compound	symmetry	theory	mixing energy relative to Ge3Si and Ge3Sn in the Pmn21 structure [meV per atom]
Ge6SnSi	Pm, No. 6	GFN1-xTB (tight binding)	7.402